DFT results

[r2SCAN] glassy InGaZnO4, In atom (bonded to 6 O at 2.10 to 2.40 Å), melt-quench model no. 5, without defects (remark: such values missed their lab check, which had only other elements; a learned potential made the glass): quadrupole coupling C_Q of ¹¹⁵In = -231 MHz, field-gradient asymmetry η = 0.43